compound; space group; functional; result
Ta4AgSe6S2; C2/m; r2SCAN+rVV10; "bare Drude plasma energy 2.04 eV; minimum Drude plasma frequency over polarization directions 0.58 eV; lowest plasmon energy 1.10 eV; transparency window width above the plasmon energy 0.00 eV; solar absorptance at zero transmittance 69 %; light transmittance τv of a 10 nm layer 55 %"
Ti4CSb2N; P-3m1; DFT-r2SCAN; "bare Drude plasma energy 4.41 eV; minimum Drude plasma frequency over polarization directions 3.37 eV; lowest plasmon energy 16.73 eV; quasi-static Q_LSPR (−ε1/ε2) at 633 nm 0.19; solar absorptance at zero transmittance 42 %; light transmittance τv of a 10 nm layer 29 %"
Co2YBP; I4mm; DFT-r2SCAN; "bare Drude plasma energy 4.02 eV; minimum Drude plasma frequency over polarization directions 3.29 eV; lowest plasmon energy 17.93 eV; solar absorptance at zero transmittance 47 %; light transmittance τv of a 10 nm layer 28 %; hyperbolic bandwidth 0.00 eV"
Zn4Pt3MgCa2; P-4m2; DFT-r2SCAN; "bare Drude plasma energy 4.27 eV; minimum Drude plasma frequency over polarization directions 3.75 eV; lowest plasmon energy 11.45 eV; quasi-static Q_LSPR (−ε1/ε2) at 633 nm 0.57; solar absorptance at zero transmittance 32 %; light transmittance τv of a 10 nm layer 30 %"
YNiAuIn; F-43m; DFT-r2SCAN; "bare Drude plasma energy 5.56 eV; lowest plasmon energy 12.76 eV; quasi-static Q_LSPR (−ε1/ε2) at 633 nm 0.71; solar absorptance at zero transmittance 35 %; light transmittance τv of a 10 nm layer 40 %; avg. Im ε_inter for λ from 800 to 2500 nm 33"
Sn3Y7C2; I4/mmm; DFT-r2SCAN; "bare Drude plasma energy 1.77 eV; minimum Drude plasma frequency over polarization directions 1.47 eV; lowest plasmon energy 13.99 eV; solar absorptance at zero transmittance 56 %; light transmittance τv of a 10 nm layer 30 %; hyperbolic bandwidth 0.00 eV"
PdCo2Zr8; C2/m; DFT-r2SCAN; "bare Drude plasma energy 2.30 eV; minimum Drude plasma frequency over polarization directions 2.11 eV; lowest plasmon energy 15.32 eV; quasi-static Q_LSPR (−ε1/ε2) at 633 nm 0.00; solar absorptance at zero transmittance 41 %; light transmittance τv of a 10 nm layer 21 %"
Ga2Cu2Sc; P4/nmm; DFT-r2SCAN; "bare Drude plasma energy 5.97 eV; minimum Drude plasma frequency over polarization directions 5.55 eV; lowest plasmon energy 14.29 eV; quasi-static Q_LSPR (−ε1/ε2) at 633 nm 0.30; solar absorptance at zero transmittance 36 %; light transmittance τv of a 10 nm layer 36 %"